a single Ti adatom at a B step (with a triangular microfacet) of Ti(0001); DFT-PBEsol (remark: the same calculation in r2SCAN+rVV10 missed its lab check on metal adatoms; functionals disagree on its spin); adsorption energy at the step's foot, from the free atom (negative if bound): -5.799 eV
Zr monomer at a B step, the kind with triangular microfacets, on Zr(0001); DFT-PBEsol (remark: the same calculation in r2SCAN+rVV10 missed its lab check on metal adatoms); adsorption energy at the step's foot, from the free atom (negative if bound): -6.607 eV
single Pd adatom at a square-microfacet (A-type) step on the Ag(111) surface; DFT-PBEsol (remark: the same calculation in r2SCAN+rVV10 missed its lab check on metal adatoms); adsorption energy at the step's foot, from the free atom (negative if bound): -3.859 eV
single W adatom at a square-microfacet (A-type) step on the Ir(111) surface; RPBE (remark: the same calculation in r2SCAN+rVV10 missed its lab check on metal adatoms); adsorption energy at the step's foot, from the free atom (negative if bound): -7.657 eV
a single Cu adatom at a B step (with a triangular microfacet) of Zn(0001); r²SCAN+rVV10 (remark: this method missed its lab check on metal adatoms); adsorption energy at the step's foot, from the free atom (negative if bound): -3.557 eV
a single Bi adatom at a close-packed step of Mo(110); RPBE (remark: the same calculation in r2SCAN+rVV10 missed its lab check on metal adatoms); adsorption energy at the step's foot, from the free atom (negative if bound): -4.125 eV
single Pd adatom at a square-microfacet (A-type) step on the Co(0001) surface; r²SCAN+rVV10 (remark: this method missed its lab check on metal adatoms); adsorption energy at the step's foot, from the free atom (negative if bound): -4.794 eV
single Mn atom adsorbed at the B step edge (triangular microfacet) of Pd(111); r²SCAN+rVV10 (remark: this method missed its lab check on metal adatoms; the slab's magnetism may be an artefact); adsorption energy at the step's foot, from the free atom (negative if bound): -4.527 eV
single Au adatom at a square-microfacet (A-type) step on the Os(0001) surface; RPBE (remark: the same calculation in r2SCAN+rVV10 missed its lab check on metal adatoms); adsorption energy at the step's foot, from the free atom (negative if bound): -3.342 eV
single Sn adatom at a close-packed step of Ta(110); RPBE (remark: the same calculation in r2SCAN+rVV10 missed its lab check on metal adatoms); adsorption energy at the step's foot, from the free atom (negative if bound): -4.386 eV
a single Co adatom at an A step (with a square microfacet) of Pt(111); RPBE (remark: the same calculation in r2SCAN+rVV10 missed its lab check on metal adatoms); adsorption energy at the step's foot, from the free atom (negative if bound): -4.160 eV
single Sb adatom at a close-packed step of Al(100); r²SCAN+rVV10 (remark: not checked against measurements); adsorption energy at the step's foot, from the free atom (negative if bound): -3.615 eV
single Co adatom at a square-microfacet (A-type) step on the Re(0001) surface; RPBE (remark: the same calculation in r2SCAN+rVV10 missed its lab check on metal adatoms; functionals disagree on its spin); adsorption energy at the step's foot, from the free atom (negative if bound): -4.642 eV
single Sb adatom at a close-packed step of Au(100); r²SCAN+rVV10 (remark: not checked against measurements); adsorption energy at the step's foot, from the free atom (negative if bound): -3.773 eV
lone Ru adatom at a B step of Ru(0001) whose edge carries Ni in every third site, the step having a triangular microfacet; r²SCAN+rVV10 (remark: this method missed its lab check on metal adatoms; the program warned about an electronic state; functionals disagree on its spin; the slab's magnetism may be an artefact; the added element's arrangement is assumed); adsorption energy at the step's foot, from the free atom (negative if bound): -5.813 eV
single Ni adatom at a close-packed step of Rh(100); RPBE (remark: the same calculation in r2SCAN+rVV10 missed its lab check on metal adatoms); adsorption energy at the step's foot, from the free atom (negative if bound): -4.045 eV